Computed values

Crystal & Space group & Theory & Magnetic moment [μB per atom] \\
\hline
Y$_3$TaCo$_8$ & R3m, No. 160 & mBEEF & 0.56 \\